PBE gives TiNbNi2Si4 (P2/m) a mean distance between the niobium site and the 10 closest atoms of 2.696 Å.